First-principles data

| crystal | space group | method | result |
|---|---|---|---|
| VSiGe | P3_212 | HSE06 | DOS near EF (about ±0.4 eV) 0.338 states/eV per atom; frequency of the highest optical mode at Γ in the computed cell 376.6 cm^-1; mixing energy relative to VGe2 and VSi2 in the P6222 structure 31.20 meV per atom |
| Mn-Fe compound MnFe | P4/mmm | LDA | DOS near EF (about ±0.4 eV) 1.477 states/eV per atom; Voigt–Reuss–Hill shear modulus 171.4 GPa; isotropic Young's modulus in the Voigt–Reuss–Hill (VRH) scheme 440.4 GPa; Voigt-Reuss-Hill Poisson ratio ν_VRH 0.285; polycrystalline P-wave velocity 7.801 km/s; polycrystalline shear wave velocity 4.281 km/s |